Formula, System, Functional, Largest Cl–Si–O bond angle [degrees], O–Si–O interatomic angle [degrees]
gaseous SiCl3(O2CH), name: trichloro(formato)silane, ωB97X-D3(BJ), 154, 49